NiAl (space group Pm-3m), Cr migration by the vacancy mechanism, on Al's site, paired with a vacancy of Al by DFT (r2SCAN) => net Bader charge of the Cr atom in the transition state 0.82 e, magnetic moment of Cr at the transition state 3.46 μ_B, relaxation volume at the saddle point 1.2 Å^3, shortest Cr-Ni interatomic distance at the saddle point 2.37 Å